{"formula": "gallium zinc oxide (amorphous, 1 Ga per 5 Zn)", "case": "Zn atom (bonded to 4 O; 3.98 Å from the defect) at interstitial H (charge -1; as H on metal; nearest metals Zn at 1.5 Å, Zn at 2.0 Å, Zn at 2.7 Å, Zn at 2.8 Å and Zn at 3.0 Å)", "xc": "r²SCAN", "remark": "such values missed their lab check; a learned potential made the glass; usually not the lowest form at this charge", "⁶⁷Zn quadrupole coupling C_Q (eQV_zz/h) [MHz]": 23.8, "EFG tensor asymmetry": 0.19}
{"formula": "amorphous In-Zn oxide (In:Zn = 1:5)", "case": "Zn atom (bonded to 4 O; 3.39 Å from the defect) at an O vacancy holding one H (charge +1; as H on metal; the missing O was bonded to 2 In and 2 Zn; nearest metals Zn at 2.0 Å, In at 2.2 Å, Zn at 2.3 Å, In at 2.4 Å and In at 2.8 Å)", "xc": "LAK on r2SCAN geometries", "remark": "such values missed their lab check; a learned potential made the glass", "⁶⁷Zn quadrupole coupling C_Q (eQV_zz/h) [MHz]": 20.2}
{"formula": "indium zinc oxide (amorphous, 5 In per 1 Zn)", "case": "Zn atom (bonded to 3 O; to 4 O without the defect; 1.71 Å from the defect) at an O vacancy (charge 0; the missing O was bonded to 2 In and 1 Zn; nearest metals Zn at 1.7 Å, In at 2.1 Å, In at 2.5 Å, Zn at 2.7 Å and In at 3.0 Å)", "xc": "HSE06 on r2SCAN geometries", "remark": "such values missed their lab check; a learned potential made the glass; it may ionize in a larger cell; the sign means little, as η is near 1", "⁶⁷Zn quadrupole coupling C_Q (eQV_zz/h) [MHz]": -9.5}
{"formula": "amorphous In-Zn oxide (In:Zn = 1:2)", "case": "Zn atom (neighbours O at 1.83, 1.83 and 2.00 Å; nearest metal Zn at 2.98 Å; 2.14 Å from the defect) at an O vacancy (charge +2; the missing O was bonded to 1 In and 3 Zn; nearest metals Zn at 2.1 Å, Zn at 2.3 Å, In at 2.6 Å, Zn at 2.9 Å and Zn at 2.9 Å)", "xc": "LAK on r2SCAN geometries", "remark": "such values missed their lab check; a learned potential made the glass", "⁶⁷Zn quadrupole coupling C_Q (eQV_zz/h) [MHz]": 51.5, "EFG tensor asymmetry": 0.72}
{"formula": "In-Ga-Zn oxide (amorphous, 2:3:1 metal atomic ratio)", "case": "Zn atom (bonded to 4 O; 3.58 Å from the defect) at an O vacancy holding one H (charge +1; as H on metal; the missing O was bonded to 2 In and 2 Ga; nearest metals Ga at 1.9 Å, In at 2.3 Å, Ga at 2.5 Å, In at 2.8 Å and Ga at 3.6 Å)", "xc": "LAK on r2SCAN geometries", "remark": "such values missed their lab check; a learned potential made the glass", "⁶⁷Zn quadrupole coupling C_Q (eQV_zz/h) [MHz]": 32.2}
{"formula": "In-Ga-Zn oxide (amorphous, 2:1:3 metal atomic ratio)", "case": "Zn atom (bonded to 4 O at 1.90 to 2.02 Å) (the higher in coupling of 2 such), defect-free, melt-quenched sample 3", "xc": "r²SCAN", "remark": "such values missed their lab check; a learned potential made the glass", "⁶⁷Zn quadrupole coupling C_Q (eQV_zz/h) [MHz]": 14.4, "EFG tensor asymmetry": 0.55}
{"formula": "In-Ga-Zn oxide (amorphous, 1:3:6 metal atomic ratio)", "case": "Zn atom (bonded to 3 O; to 4 O without the defect; 1.81 Å from the defect) at an O vacancy with one H 2.9 Å away (charge -1; as H on metal; the missing O was bonded to 1 Ga and 2 Zn; the metals nearest to the vacant site are Ga at 1.5 Å, Zn at 1.7 Å, Zn at 1.8 Å, Zn at 2.7 Å and Ga at 3.3 Å)", "xc": "HSE06 on r2SCAN geometries", "remark": "such values missed their lab check; a learned potential made the glass; metals trap two of the electrons, and in HSE06 such forms are almost never as stable as charge +1", "⁶⁷Zn quadrupole coupling C_Q (eQV_zz/h) [MHz]": -35.4}
{"formula": "amorphous In-Ga-Zn oxide (In:Ga:Zn = 1:1:2)", "case": "Zn atom (with a share of the trapped electrons; neighbours O at 1.99, 2.02 and 2.13 Å; nearest metal Zn at 2.50 Å; 1.62 Å from the defect) at an O vacancy (charge 0; the missing O was bonded to 1 In and 2 Zn; nearest metals Zn at 1.6 Å, Zn at 1.6 Å, In at 2.1 Å, Zn at 2.8 Å and In at 3.0 Å)", "xc": "r²SCAN", "remark": "such values missed their lab check; a learned potential made the glass", "⁶⁷Zn quadrupole coupling C_Q (eQV_zz/h) [MHz]": 13.9, "EFG tensor asymmetry": 0.71}
{"formula": "gallium zinc oxide (amorphous, 1 Ga per 2 Zn)", "case": "Zn atom (bonded to 4 O; 3.49 Å from the defect) at an O vacancy (charge 0; the missing O was bonded to 1 Ga and 3 Zn; nearest metals Zn at 1.6 Å, Zn at 1.7 Å, Ga at 1.8 Å, Zn at 2.3 Å and Zn at 3.5 Å)", "xc": "r²SCAN", "remark": "such values missed their lab check; a learned potential made the glass", "⁶⁷Zn quadrupole coupling C_Q (eQV_zz/h) [MHz]": -21.8, "EFG tensor asymmetry": 0.73}
{"formula": "amorphous In-Ga-Zn oxide (In:Ga:Zn = 3:1:1)", "case": "Zn atom (bonded to 4 O at 1.93 to 2.08 Å), defect-free, quenched sample 7", "xc": "HSE06 on r2SCAN geometries", "remark": "such values missed their lab check; a learned potential made the glass; the sign means little, as η is near 1", "⁶⁷Zn quadrupole coupling C_Q (eQV_zz/h) [MHz]": -13.9}
{"formula": "In-Ga-Zn oxide (amorphous, 1:3:2 metal atomic ratio)", "case": "Zn atom (bonded to 4 O; to 5 O without the defect; 2.74 Å from the defect) at interstitial H (charge -1; as a hydroxyl; nearest metals Ga at 2.3 Å, Zn at 2.4 Å, Zn at 2.7 Å, In at 2.8 Å and Ga at 2.8 Å)", "xc": "HSE06 on r2SCAN geometries", "remark": "such values missed their lab check; a learned potential made the glass; metals trap two of the electrons, and in HSE06 such forms are almost never as stable as charge +1; includes a lasting rearrangement of the glass", "⁶⁷Zn quadrupole coupling C_Q (eQV_zz/h) [MHz]": 19.8}
{"formula": "indium zinc oxide (amorphous, 1 In per 1 Zn)", "case": "Zn atom (bonded to 4 O; 2.33 Å from the defect) at interstitial H (charge -1; as a hydroxyl; nearest metals In at 2.2 Å, Zn at 2.3 Å, Zn at 2.3 Å, Zn at 2.5 Å and Zn at 2.8 Å)", "xc": "r²SCAN", "remark": "such values missed their lab check; a learned potential made the glass; it may ionize in a larger cell; metals trap two of the electrons, and in HSE06 such forms are almost never as stable as charge +1", "⁶⁷Zn quadrupole coupling C_Q (eQV_zz/h) [MHz]": 27.6, "EFG tensor asymmetry": 0.28}
{"formula": "indium zinc oxide (amorphous, 2 In per 1 Zn)", "case": "Zn atom (neighbours O at 1.93, 2.04 and 2.11 Å; H at 1.70 Å; nearest metal Zn at 2.73 Å; 1.7 Å from the defect) at an O vacancy holding one H (charge +1; as H on metal; the missing O was bonded to 1 In and 2 Zn; nearest metals Zn at 1.9 Å, In at 1.9 Å, Zn at 2.4 Å, In at 3.4 Å and In at 3.5 Å)", "xc": "HSE06 on r2SCAN geometries", "remark": "such values missed their lab check; a learned potential made the glass", "⁶⁷Zn quadrupole coupling C_Q (eQV_zz/h) [MHz]": 20.1, "EFG tensor asymmetry": 0.65}
{"formula": "amorphous Ga-Zn oxide (Ga:Zn = 1:1)", "case": "Zn atom (bonded to 4 O; 3.34 Å from the defect) at an O vacancy holding one H (charge +1; as H on metal; the missing O was bonded to 2 Ga and 1 Zn; nearest metals Zn at 1.9 Å, Ga at 2.0 Å, Ga at 3.1 Å, Zn at 3.3 Å and Zn at 3.5 Å)", "xc": "r²SCAN", "remark": "such values missed their lab check; a learned potential made the glass", "⁶⁷Zn quadrupole coupling C_Q (eQV_zz/h) [MHz]": 25.8, "EFG tensor asymmetry": 0.53}
{"formula": "In-Ga-Zn oxide (amorphous, 1:4:1 metal atomic ratio)", "case": "Zn atom (bonded to 4 O at 1.90 to 2.05 Å), defect-free, melt-quenched sample 4", "xc": "r²SCAN", "remark": "such values missed their lab check; a learned potential made the glass", "⁶⁷Zn quadrupole coupling C_Q (eQV_zz/h) [MHz]": 19.1, "EFG tensor asymmetry": 0.49}
{"formula": "indium zinc oxide (amorphous, 1 In per 3 Zn)", "case": "Zn atom (bonded to 3 O and 1 H; to 4 O without the defect; 1.78 Å from the defect) at an O vacancy holding one H (charge +1; as H on metal; the missing O was bonded to 1 In and 3 Zn; nearest metals Zn at 2.0 Å, Zn at 2.1 Å, In at 2.4 Å, Zn at 2.8 Å and Zn at 3.4 Å)", "xc": "LAK on r2SCAN geometries", "remark": "such values missed their lab check; a learned potential made the glass", "⁶⁷Zn quadrupole coupling C_Q (eQV_zz/h) [MHz]": 51.8}
{"formula": "amorphous InGaZnO4 (a-InGaZnO4)", "case": "Zn atom (bonded to 5 O; 3.89 Å from the defect) at interstitial H (charge +1; as a hydroxyl; nearest metals Ga at 2.6 Å, In at 2.7 Å, In at 2.7 Å, Ga at 3.0 Å and Zn at 3.4 Å)", "xc": "r²SCAN", "remark": "such values missed their lab check; a learned potential made the glass; includes a lasting rearrangement of the glass", "⁶⁷Zn quadrupole coupling C_Q (eQV_zz/h) [MHz]": 20.5, "EFG tensor asymmetry": 0.50}
{"formula": "In-Ga-Zn oxide (amorphous, 5:1:3 metal atomic ratio)", "case": "Zn atom (bonded to 4 O; 3.92 Å from the defect) at an O vacancy holding two H (charge 0; as two H on metals; the missing O was bonded to 2 In, 1 Ga and 1 Zn; nearest metals Zn at 2.1 Å, Ga at 2.1 Å, In at 2.2 Å, In at 2.3 Å and In at 3.4 Å)", "xc": "HSE06 on r2SCAN geometries", "remark": "such values missed their lab check; a learned potential made the glass", "⁶⁷Zn quadrupole coupling C_Q (eQV_zz/h) [MHz]": 18.8}
{"formula": "gallium zinc oxide (amorphous, 2 Ga per 1 Zn)", "case": "Zn atom (bonded to 5 O; to 3 O without the defect; 2.54 Å from the defect) at an O vacancy (charge +2; the missing O was bonded to 2 Ga and 1 Zn; nearest metals Ga at 1.9 Å, Ga at 2.2 Å, Zn at 2.5 Å, Ga at 3.4 Å and Ga at 3.5 Å)", "xc": "r²SCAN", "remark": "such values missed their lab check; a learned potential made the glass", "⁶⁷Zn quadrupole coupling C_Q (eQV_zz/h) [MHz]": 19.2, "EFG tensor asymmetry": 0.12}
{"formula": "gallium zinc oxide (amorphous, 5 Ga per 1 Zn)", "case": "Zn atom (bonded to 4 O at 1.91 to 2.02 Å), defect-free, melt-quenched sample 5", "xc": "HSE06 on r2SCAN geometries", "remark": "such values missed their lab check; a learned potential made the glass", "⁶⁷Zn quadrupole coupling C_Q (eQV_zz/h) [MHz]": 19.7}
{"formula": "amorphous In-Ga-Zn oxide (In:Ga:Zn = 1:1:4)", "case": "Zn atom (bonded to 4 O; 3.81 Å from the defect) at interstitial H (charge +1; as a hydroxyl; nearest metals Zn at 2.4 Å, Zn at 2.4 Å, Zn at 2.5 Å, Zn at 2.7 Å and In at 2.7 Å)", "xc": "LAK on r2SCAN geometries", "remark": "such values missed their lab check; a learned potential made the glass", "⁶⁷Zn quadrupole coupling C_Q (eQV_zz/h) [MHz]": 19.8}
{"formula": "In-Ga-Zn oxide (amorphous, 5:1:6 metal atomic ratio)", "case": "Zn atom (neighbours O at 1.83, 1.90 and 1.91 Å; nearest metal Ga at 2.82 Å; 2.56 Å from the defect) at an O vacancy (charge +2; the missing O was bonded to 4 Zn; nearest metals Zn at 2.5 Å, Zn at 2.6 Å, Zn at 2.6 Å, Zn at 2.9 Å and Zn at 3.0 Å)", "xc": "HSE06 on r2SCAN geometries", "remark": "such values missed their lab check; a learned potential made the glass", "⁶⁷Zn quadrupole coupling C_Q (eQV_zz/h) [MHz]": 52.1, "EFG tensor asymmetry": 0.54}